Q: What does r2SCAN+rVV10 give for the reaction [C4H9S]* + Ru(cymene)(chd) → [C4H9S]Ru(cymene)* + chd (Ru(cymene)(chd) = (1,3-cyclohexadiene)(p-cymene)ruthenium) at a full inhibitor layer of butanethiol (bound by BuSH → C4H9S* + ½ H2; 5.6 per nm²) on clean TiN(100) (1.78 nm² supercell) (remark: not checked against measurements; from a constrained structure, not a true saddle; its electronic state is in doubt; the reference layer relaxed to a lower form)?
A: The ΔE‡ relative to the separated reactants is 5.99 eV and the activation energy E_a referenced to the adsorbed state is 6.53 eV.

Q: What does transition-state theory on HSE06-D3(BJ)//r2SCAN+rVV10 give for the reaction O-H* + RuCp2 → O-Ru(C5H5)* + CpH (RuCp2 = bis(cyclopentadienyl)ruthenium) on hydroxylated monoclinic HfO2(-111), with 2.3 terminal OH and 2.3 bridging OH per nm² (1.31 nm² cell, gas at 10 Pa) (remark: r2SCAN+rVV10 missed its lab check on sticking probabilities; the reference surface relaxed to a lower form)?
A: The Arrhenius activation energy of the reaction from the adsorbed state at 250 °C is 2.06 eV, the base-10 logarithm of the unimolecular rate constant from the adsorbed state in s⁻¹ at 250 °C is -7.8, the lg(k_rev/s⁻¹), T = 250 °C is 9.1 and the lg of the reactive collision probability at the surface at 250 °C is -15.9.

Task: estimate the transition-state theory on HSE06-D3(BJ)//r2SCAN+rVV10 result for the reaction O-[C3H9Si]* + Cu(hfac)2 → O-Cu(hfac)* + [C3H9Si]hfac (Cu(hfac)2 = bis(hexafluoroacetylacetonato)copper) at a full inhibitor layer of (dimethylamino)trimethylsilane (bound by SiMe3(NMe2) + H* → SiC3H9* + C2H7N; 2.8 per nm²) on amorphous SiO2 film surface with an areal OH density of 4.1/nm² (at a gas pressure of 10 Pa, in a 1.45 nm² simulation cell) (remark: not checked against measurements; crowded by its periodic images; one patch of a glass that a learned potential made; the slab has a lower form; with estimated vibrations).
Answer: base-10 logarithm of the unimolecular rate constant from the adsorbed state in s⁻¹ at 250 °C -14.8

Q: What does r2SCAN+rVV10 give for the reaction HfCp2Cl2 → C10H9Cl2Hf* + H* (by C-H scission; HfCp2Cl2 = dichlorobis(cyclopentadienyl)hafnium) at a full inhibitor layer of butanethiol (bound by BuSH → C4H9S* + ½ H2; 6.1 per nm²) on bare W(110) surface (1.48 nm² supercell) (remark: not checked against measurements; from a constrained structure, not a true saddle; the inhibitors move aside, over an unknown barrier)?
A: The ΔE‡ relative to the separated reactants is 6.47 eV, the activation energy E_a referenced to the adsorbed state is 6.85 eV and the change in transition-state energy due to the inhibitor (inhibited − uninhibited, most favorable site on each) is 8.80 eV.